Computed values

r2SCAN predicts that Rb substituting for Cs in Cs2VCl4Br2 (space group I4/mmm) (1 in 8) has a lattice parameter along the a axis of 7.414 Å, a lattice constant c of 10.36 Å, a mean dopant–neighbour distance over the 12 closest atoms of 3.664 Å and a change in average atomic volume of -0.383 %.
r²SCAN+D3(BJ)-ATM predicts that MgZn5Ge3O12 (space group P1) (remark: doubtful: it includes the strain energy of another functional's geometry) has a formation energy from the elements of -1.88 eV/atom.
PBEsol gives zinc at the boron position (4-fold site) in KB3H8 (space group #11) (with 8.33% zinc) a net spin magnetic moment per cell of 0.999 μ_B and a largest atomic spin magnetic moment of 0.165 μ_B.
HSE06 gives the (0 0 1) face of NpS2 (space group P4/nmm) (thickness t = 14.9 Å) a net spin moment of 1.25 μB/atom.
PBEsol predicts that Co_{Pt} in PtAl5 (space group I4/mcm) (sublattice concentration 1/4) has a substitutional energy of 0.94 eV.
r²SCAN+SOC gives the (1 0 0) face of IrRh3 (space group I4/mmm) (thickness t = 3.8 Å) a calculated electronic band gap of 0.00 eV.
vdW-DF-C09 gives neutral Vac_{As} (next to 6 Ca and 3 Cu) in CaCuAs (space group P31m) (27 atoms per supercell) a calculated HOMO-LUMO energy gap ΔEHL of 0.000 eV.
HSE06+D3(BJ) gives an atomically thin sheet of NbPtS2Se2 (space group Pm) (5 ML) a density of states N(E) averaged over approximately EF ± 0.2 eV of 0.389 states/eV per atom.